Computed values

RhVO4 (space group Cmcm) was studied in HSE, where its volume equals 12 Å³ per atom.